DFT results

- Ti2CN (P-1): DFT-PBEsol near-Fermi-level density of states (DOS, window half-width ≈ 0.4 eV) 0.310 states/eV per atom
- stumpflite (PtSb), neutral Sb-site vacancy, periodic cell with 32 atoms: DFT-PBE near-Fermi-level density of states (DOS, window half-width ≈ 0.4 eV) 0.507 states/eV per atom
- A15 PbNb3, neutral H interstitial, periodic cell with 32 atoms: DFT-PBEsol near-Fermi-level density of states (DOS, window half-width ≈ 0.4 eV) 1.066 states/eV per atom
- Cu: DFT-PBEsol near-Fermi-level density of states (DOS, window half-width ≈ 0.4 eV) 0.336 states/eV per atom, Hill shear modulus 55.47 GPa, Hill-averaged Young's modulus 149.8 GPa, elastic constant C11 202.5 GPa, elastic constant C12 149.3 GPa, elastic constant C44 90.34 GPa [experimental value: shear modulus 46 GPa (fcc), Young's modulus 130 GPa (fcc), C11 168.4 GPa (single crystal, 300 K, adiabatic), C12 121.4 GPa (cubic, single crystal, 298 K), C44 75.4 GPa (cubic, single crystal, 298 K)]
- Cr3Si-type HgZr3: DFT-PBE near-Fermi-level density of states (DOS, window half-width ≈ 0.4 eV) 0.787 states/eV per atom
- AlNi (Cmmm), Pd on the Ni site, 12.5% Pd doping, -2% biaxial strain in the (110) plane: DFT-PBE near-Fermi-level density of states (DOS, window half-width ≈ 0.4 eV) 0.411 states/eV per atom
- Al5Mo (P-1), neutral Mo-site vacancy, periodic cell with 36 atoms: DFT (r2SCAN) near-Fermi-level density of states (DOS, window half-width ≈ 0.4 eV) 0.281 states/eV per atom
- V2Nb3TaN6 (P3m1), W on the Nb site (site 2 of 3), 11.1% W substitution: DFT (r2SCAN) near-Fermi-level density of states (DOS, window half-width ≈ 0.4 eV) 0.115 states/eV per atom
- Al8Ni4Co3Rh (P4/mmm), Cd on the Al site (site 1 of 4), 12.5% Cd substitution: DFT (LDA) near-Fermi-level density of states (DOS, window half-width ≈ 0.4 eV) 0.505 states/eV per atom
- NiPtSiGe (P2_1): PW91 near-Fermi-level density of states (DOS, window half-width ≈ 0.4 eV) 0.310 states/eV per atom
- NbWSe3Te (P3m1), Ta substituting for W, 1 in 4: rVV10 (remark: doubtful) near-Fermi-level density of states (DOS, window half-width ≈ 0.4 eV) 0.585 states/eV per atom
- Pt2GeSi (Pmc21): DFT (r2SCAN) near-Fermi-level density of states (DOS, window half-width ≈ 0.4 eV) 0.240 states/eV per atom
- Ru3Sb (Pm-3m), neutral Ru antisite on the Sb site, periodic cell with 32 atoms: DFT (r2SCAN) near-Fermi-level density of states (DOS, window half-width ≈ 0.4 eV) 1.317 states/eV per atom
- Ti3CN2 (C2/m), neutral C-site vacancy, periodic cell with 30 atoms: DFT-PBE near-Fermi-level density of states (DOS, window half-width ≈ 0.4 eV) 0.352 states/eV per atom
- Hf2CN (P-3m1), neutral Hf-site vacancy, periodic cell with 36 atoms: DFT (r2SCAN) near-Fermi-level density of states (DOS, window half-width ≈ 0.4 eV) 0.255 states/eV per atom
- NbTaHf2C4 (C2/m), Y on the Hf site (site 3 of 3), 25% Y substitution: optB86b-vdW near-Fermi-level density of states (DOS, window half-width ≈ 0.4 eV) 0.282 states/eV per atom
- NbTiC2 (P4/mmm), neutral Ti-site vacancy, periodic cell with 32 atoms: vdW-DF2 near-Fermi-level density of states (DOS, window half-width ≈ 0.4 eV) 0.285 states/eV per atom
- ordered Sn0.75Si0.25 (P-4m2): DFT (r2SCAN) near-Fermi-level density of states (DOS, window half-width ≈ 0.4 eV) 0.044 states/eV per atom
- ordered MoSe0.5Te1.5 (P2_1/m), neutral Se-site vacancy, periodic cell with 24 atoms: vdW-DF2 near-Fermi-level density of states (DOS, window half-width ≈ 0.4 eV) 0.438 states/eV per atom
- Al3Cu4Ag3 (P3m1): TPSS near-Fermi-level density of states (DOS, window half-width ≈ 0.4 eV) 0.244 states/eV per atom
- Ni2RuSi3 (P-4m2): DFT-PBEsol near-Fermi-level density of states (DOS, window half-width ≈ 0.4 eV) 0.630 states/eV per atom
- ordered W0.75Mo0.25Te2 (Pm), Bi on the Te site (site 6 of 8), 6.25% Bi substitution: optB86b-vdW near-Fermi-level density of states (DOS, window half-width ≈ 0.4 eV) 0.325 states/eV per atom
- WSiC2 (R3m), Sb on the Si site, 1/7 substitution: DFT (LDA) near-Fermi-level density of states (DOS, window half-width ≈ 0.4 eV) 0.434 states/eV per atom
- TaVO4 (I-4m2): DFT-PBEsol (remark: doubtful) near-Fermi-level density of states (DOS, window half-width ≈ 0.4 eV) 0.473 states/eV per atom, spin polarization near the Fermi level 90.18 %
- MoSiC2 (P63mc), Ta substituting for Mo, 25% Ta: DFT-PBE (remark: doubtful: the average over energy may be far from the value at the Fermi level itself, and can even change the other way) near-Fermi-level density of states (DOS, window half-width ≈ 0.4 eV) 0.455 states/eV per atom
- AlNaTe2 (Amm2), Bi on the Te site (4-fold site), 1/18 substitution: DFT (LDA) near-Fermi-level density of states (DOS, window half-width ≈ 0.4 eV) 0.362 states/eV per atom
- Si2C (Fd-3m): DFT (r2SCAN) (remark: doubtful) near-Fermi-level density of states (DOS, window half-width ≈ 0.4 eV) 0.275 states/eV per atom
- ordered Zr0.4Ti0.6N (I4/mmm): DFT-PBEsol near-Fermi-level density of states (DOS, window half-width ≈ 0.4 eV) 0.388 states/eV per atom
- In2ScYN4 (P4/mmm), neutral Y antisite on the Sc site, periodic cell with 32 atoms: DFT-PBE near-Fermi-level density of states (DOS, window half-width ≈ 0.4 eV) 0.018 states/eV per atom
- SrHfRu2Si2 (P4mm), neutral Si-on-Ru antisite, 24-atom cell: DFT-PBEsol near-Fermi-level density of states (DOS, window half-width ≈ 0.4 eV) 0.606 states/eV per atom
- Ta2MoC3 (C2/m): r2SCAN+rVV10 near-Fermi-level density of states (DOS, window half-width ≈ 0.4 eV) 0.384 states/eV per atom
- Ga13Ge2 (R-3m), Cl on the Ga site (next to 2 Ge), 1/26 substitution: DFT-PBEsol (remark: doubtful) near-Fermi-level density of states (DOS, window half-width ≈ 0.4 eV) 0.259 states/eV per atom